Calculated properties

- wurtzite InN(11-20) surface (P63mc, no. 186), 9.0-Å-thick slab: DFT-PBEsol electron affinity 5.04 eV; vs experimental value: InN (P63mc): electron affinity = 5.8 eV (approximate)